Vacancy-mediated F self-diffusion in orthorhombic yttrium(III) fluoride (+1 charge state) was studied in RPA+ on HSE06's orbitals (remark: not checked against measurements), where its Em (third-shortest jump, 2.58 Å) equals 0.31 eV.